At the DFT (PBEsol) level, TiTaCu2 (space group P-6m2) shows a volume of 14.5 Å³/atom.